DFT results

Li$_4$Fe$_2$Si$_3$O$_{10}$ (space group C2/c) by r2SCAN+U, with HSE06's ε∞ => highest phonon frequency at Γ with the non-analytical term correction 1090 cm-1
MoO(PO4) (space group Cc) by r2SCAN+U, with HSE06's ε∞ => highest phonon frequency at Γ with the non-analytical term correction 1185 cm-1
Mn3WO6 (space group R-3) by r2SCAN+U, with HSE06's ε∞ => highest phonon frequency at Γ with the non-analytical term correction 806 cm-1
gadolinium disilicate (space group P-1) by r2SCAN, with HSE06's ε∞ => highest phonon frequency at Γ with the non-analytical term correction 1080 cm-1